Within r²SCAN, an In atom (bonded to 5 O; to 6 O without the defect; 2.41 Å from the defect) at an O vacancy holding one H (charge +1; as H on metal; the missing O was bonded to 1 In and 3 Zn; nearest metals Zn at 1.9 Å, Zn at 1.9 Å, Zn at 2.3 Å, In at 2.4 Å and Ga at 3.6 Å) in amorphous InGaZnO$_4$ cooled from the melt at 270 K/ps (remark: not checked against measurements; a learned potential made the glass; without the cell's charged background, about 0.2 eV higher per unit of positive charge; with the core hole its sign may differ) is found to have an In 1s binding energy shift without final-state effects, relative to the In average in the defect-free film of 0.57 eV and an initial-state indium 1s core-electron binding energy minus that of the same atom without the defect of 0.47 eV.